| Compound | Symmetry | Case | Functional | Remark | Result |
|---|---|---|---|---|---|
| clean bixbyite Y₂O₃(111) | - | reaction YCl3* + en(g) → YCl3(en)* (en = ethylenediamine) at a top Y atom (originally bonded to 5 O), 1.94 nm² cell | HSE06-D3(BJ)//r2SCAN+rVV10 | not checked against measurements; a state may be metastable | reaction energy for uptake of the ligand -0.80 eV |
| bare Ru(0001) surface | - | band of the torsion of CH3 bonded to N (the higher in wavenumber of 2 such; 6 modes per cell) at the reacting site after the step Ta(NMe2)5 → Ta(NMe2)4* + NMe2*, 1.0 nm² cell | DFT (PBEsol) | such values missed their lab check in r2SCAN+rVV10; another conformer than in r2SCAN+rVV10; the product may have lower forms | intensity-weighted average harmonic wavenumber 380 1/cm |
| the gas-phase oxygen transfer RhH(CO)3 + N2O → RhH(O)(CO)3 + N2 | - | - | PW6B95-D3(BJ)//ωB97X-D3(BJ) | the same calculation in ωB97M-V missed its lab check on activation energies; part of the path wasn't followed, so the barrier may be higher; a far lower saddle may exist | activation enthalpy at 298 K relative to the separated reactants on the singlet surface 200.1 kJ mol⁻¹ |
| antiferrodistortive SrTiO₃ | - | substitutional molybdenum on the titanium site (MoTi), net spin 2 μB at charge 0 and 3 μB at charge -1 | DD-r2SCAN | depends on the cell's size; may include a distortion of the host itself; such values missed their lab check | vertical photoionisation energy for electron release from charge state -1 1.48 eV; vertical optical emission energy, defect to valence band, charge -1 before capture 2.27 eV |
| NiAl | Pm3̄m, cubic | vacancy-assisted cadmium migration, on Ni's site, paired with a vacancy of Ni, rich limits set by the pure elements or spontaneous vacancies, ignoring other compounds | optB86b-vdW on r2SCAN geometries | the same calculation in r2SCAN missed its lab check; an upper bound; diffusion in real samples may be far faster | E_a for diffusion, equilibrium c_v, Ni-rich 3.43 eV; E_a for diffusion, equilibrium c_v, Al-rich 2.37 eV |
| gaseous Ru(CO)(tBu-dad) | - | name: carbonyl(1,4-di-tert-butyl-1,4-diazabutadiene)ruthenium | G0W0@ωB97X-D3(BJ)//ωB97X-D3(BJ) | not checked against measurements; a ground state's spin is unsure | binding energy of occupied level 19 counted down from the HOMO, degenerate levels counted once 15.0 eV; binding energy of occupied level 20 counted down from the HOMO, degenerate levels counted once 15.4 eV; binding energy of occupied level 21 counted down from the HOMO, degenerate levels counted once 15.7 eV; binding energy of occupied level 22 counted down from the HOMO, degenerate levels counted once 16.6 eV; binding energy of occupied level 23 counted down from the HOMO, degenerate levels counted once 16.9 eV; binding energy of occupied level 24 counted down from the HOMO, degenerate levels counted once 17.4 eV |
| amorphous In-Ga-Zn oxide (In:Ga:Zn = 2:1:2) | - | O atom (bonded to 1 In, 1 Ga and 2 Zn; 3.11 Å from the defect) at two interstitial H from a split H2 (charge 0; as one H on metal and a hydroxyl; the metals nearest to either H are In at 1.9 Å, Zn at 2.4 Å, Zn at 2.4 Å, Zn at 2.5 Å and Zn at 2.5 Å) | r2SCAN meta-GGA | not checked against measurements; a learned potential made the glass; with the core hole its sign may differ | initial-state O 1s binding energy relative to the average for oxygen in the defect-free film 0.22 eV; O 1s binding energy shift in the initial-state approximation, relative to the same atom without the defect 0.09 eV |
| Sb-substituted InGaZnO₄ (R3m, 25% of the Ga sublattice, 3.1×10²¹ cm⁻³) | - | crystal with Ga and Zn in separate layers, periodic array of neutral dopants, at the undoped r2SCAN lattice, site symmetry m, no spin-orbit coupling | LAK on r2SCAN geometries | not checked against measurements | ΔE_V on doping (host-core aligned) -0.032 eV; valence-band-edge spectral weight after doping 77 %; Sb character at the top of the valence band 2.4 %; CBM energy of the doped crystal relative to the pristine CBM, after alignment at the host cores 0.908 eV; CBM spectral weight 65 %; Sb contribution to the conduction band minimum 9.3 % |